{"formula": "reaction Ti(CH2)(CH3)Cp2* → Ti(CH3)Cp2* + CH2* on Si-terminated C54-TiSi2(111)", "xc": "rev-vdW-DF2", "r(Ti···C) of the scissile bond in the transition structure [Å]": 3.11, "magnitude of the imaginary vibrational wavenumber at the saddle point, slab kept rigid [cm^-1]": 56, "net QTAIM charge on the adsorbate in the transition state [e]": -0.71, "zero-point energy contribution to the forward activation barrier [eV]": -0.02}
{"formula": "the reaction Ti(CH3)(Cp)* → Ti(CH3)* + (Cp)* on Al-terminated Al3Ti(110)", "xc": "rev-vdW-DF2", "remark": "the saddle has no imaginary mode on a rigid slab; a much lower path may exist; DFT didn't follow the whole path", "r(Ti···C) of the scissile bond in the transition structure [Å]": 4.16, "net QTAIM charge on the adsorbate in the transition state [e]": -0.33, "zero-point energy contribution to the forward activation barrier [eV]": -0.10}